{"formula": "CrB-type TiB", "xc": "r²SCAN", "net magnetic moment μ [μB/atom]": 0.0}
{"formula": "tetragonal Li₂CdSnTe₄", "sg": "No. 82", "case": "wavelength: 10600", "xc": "at 10600 nm, r2SCAN carried to HSE06's gap by Miller's rule", "highest phase-matchable effective SHG coefficient at 10600 nm [pm/V]": 38.69, "phase-matched figure of merit d_eff²/n³ at 10600 nm [pm²/V²]": 103.8, "orientationally averaged second-order non-linear coefficient d for a 10600 nm pump [pm/V]": 42.65, "largest second-harmonic d coefficient for all-parallel polarisations at a fundamental wavelength of 10600 nm [pm/V]": 58.27}
{"formula": "cubic PtZnGa", "sg": "No. 216", "xc": "r²SCAN", "photon-energy span of the hyperbolic band [eV]": 0.00, "chroma C*": 14, "lightness L*": 92, "CIELAB a*": -1, "CIELAB b*": 14, "smallest principal value of ħω_p [eV]": 8.25}
{"formula": "Na2O2", "sg": "P-62m", "xc": "r²SCAN", "density ρ [g cm⁻³]": 2.67, "formation energy ΔE_cp relative to the most competing phases [meV per atom]": -83, "crystal binding energy relative to isolated atoms [eV/atom]": 3.16, "measured": "density = 2.6 g/cm³ (hexagonal)"}
{"formula": "cubic NaBa₄B₃P₆", "sg": "No. 229", "xc": "r²SCAN", "net magnetic moment μ [μB/atom]": 0.0}
{"formula": "triclinic LiGaF₃", "sg": "No. 2", "xc": "r²SCAN", "volume [Å^3/atom]": 13}
{"formula": "tetragonal KSr₂Ca₂Ta₃S₁₂", "sg": "No. 122", "xc": "HSE06", "computed band gap [eV]": 3.4}
{"formula": "rhombohedral TmAl₃(BO₃)₄", "sg": "No. 155", "xc": "r2SCAN, for one domain at 0 K", "absolute c-axis piezoelectric strain coefficient d_33 [pC/N]": 0.0}
{"formula": "trigonal CeTh₂O₆", "sg": "No. 164", "xc": "HSE06", "computed band gap [eV]": 3.6}
{"formula": "AgScS2", "sg": "Pnma", "xc": "r²SCAN", "heat of formation [eV/atom]": -1.4}
{"formula": "rhombohedral Na₃SbSeS₃", "sg": "No. 160", "xc": "HSE06", "computed band gap [eV]": 2.9}
{"formula": "rhombohedral CsIF₆", "sg": "No. 148", "xc": "r2SCAN+rVV10", "volume [Å^3/atom]": 18}
{"formula": "RhTeCl", "sg": "C2/m", "xc": "r²SCAN", "largest principal effective mass of holes [mₑ]": 3.28, "energy separation between the highest and second-highest valence bands at the VBM k-point [eV]": 0.65, "smallest splitting between the lowest and next conduction bands near the conduction band minimum [eV]": 0.30, "smallest energy separation to the next band among states near the valence band maximum [eV]": 0.45, "average in-plane hole effective mass (r2SCAN) [mₑ]": 1.63}
{"formula": "tetragonal RaZnSbP", "sg": "No. 129", "xc": "r2SCAN+rVV10", "density ρ [g cm⁻³]": 6.76, "formation energy ΔE_cp relative to the most competing phases [meV per atom]": 41, "crystal binding energy relative to isolated atoms [eV/atom]": 3.18, "N(E_F) [per eV per atom]": 0.11}
{"formula": "CaZn2AsP", "sg": "P3m1", "case": "carriers: holes", "xc": "a thermal average over PBEsol's bands (fitted to HSE06's, with spin-orbit coupling)", "HSE06 hole conductivity mass m*_cond [mₑ]": 0.340}
{"formula": "cubic ThTaN₃", "xc": "r2SCAN+rVV10", "net magnetic moment μ [μB/atom]": 0.0}
{"formula": "LuSBr", "sg": "Pbcn", "case": "temperature: 300", "xc": "r2SCAN+D4", "LTC in the direction of easiest heat flow at room temperature from the phonon Boltzmann equation at the r2SCAN level [W/mK]": 4.81, "isotopically pure average lattice thermal conductivity at room temperature (r2SCAN, BTE) [W/mK]": 3.32, "4-phonon to total scattering rate ratio for heat-carrying modes (phonon BTE, r2SCAN, 300 K) [%]": 17, "r2SCAN BTE mean free path Λ_50 at 50% thermal conductivity accumulation at room temperature [nm]": 48.7}
{"formula": "GeSiAs2Se2", "sg": "Pnna", "xc": "r2SCAN+rVV10", "net magnetic moment μ [μB/atom]": 0.0}
{"formula": "orthorhombic CsIO₂", "sg": "No. 38", "xc": "DD-r2SCANH with spin-orbit coupling", "DD-r2SCANH minimum direct gap minus fundamental gap [eV]": 1.07}
{"formula": "orthorhombic Li₂NiF₄", "sg": "No. 55", "xc": "r2SCAN+U", "volume [Å^3/atom]": 10}
{"formula": "orthorhombic WO₂Br₂", "sg": "No. 42", "xc": "HSE06", "computed E_g^dir [eV]": 2.49}
{"formula": "orthorhombic MgZnGa", "sg": "No. 62", "xc": "r²SCAN", "net magnetic moment μ [μB/atom]": 0.0}
{"formula": "CoAlSi", "sg": "P4/nmm", "xc": "r²SCAN", "net magnetic moment μ [μB/atom]": 0.0}
{"formula": "rhombohedral Li₂PdF", "sg": "No. 166", "xc": "GGA-PBEsol", "electrical resistivity at 300 K [μΩ cm]": 6}